| Crystal | System | Method | Remark | Binding energy of the occupied level numbered 19 from the HOMO, degenerate sets counted once [eV] | Binding energy of the occupied level numbered 20 from the HOMO, degenerate sets counted once [eV] | Binding energy of the occupied level numbered 21 from the HOMO, degenerate sets counted once [eV] | Binding energy of the occupied level numbered 22 from the HOMO, degenerate sets counted once [eV] | Binding energy of the occupied level numbered 23 from the HOMO, degenerate sets counted once [eV] | Binding energy of the occupied level numbered 24 from the HOMO, degenerate sets counted once [eV] |
|---|---|---|---|---|---|---|---|---|---|
| gaseous Zn(acac) | name: (acetylacetonato)zinc | G0W0@ωB97X-D3(BJ)//ωB97X-D3(BJ) | not checked against measurements | 17.4 | 18.1 | 19.5 | 22.7 | 24.0 | 24.8 |